Simulation summary

DFT (r2SCAN) run on (101)-oriented CaSc4Zn5 surface (P4/mmm), 9.9 Å thick finished: nearest-neighbor distance averaged over all atoms = 2.846 Å, geometric slab thickness excluding atomic radii = 9.305 Å, minimum atomic pair distance r_min = 2.751 Å
hybrid DFT (HSE06) run on (10-10)-oriented MgZn2O3 surface (P-3m1), 10.4 Å thick finished: surface energy γ = 2.46 J m⁻²